formula; space group; method; mean distance d_avg of the 4 nearest atoms from the Si site [angstrom]
silicon disulfide; P2_1/c; r²SCAN+rVV10; 2.137